Calculated properties

## Zn2Cd2STe3 in C2, no. 5
HSE06 hybrid DFT results
calculated E_gap: 1.74 eV

## SnCdTe2 in P3m1, no. 156, +1.5% biaxial strain in the (0001) plane
HSEsol results
calculated E_gap: 0.34 eV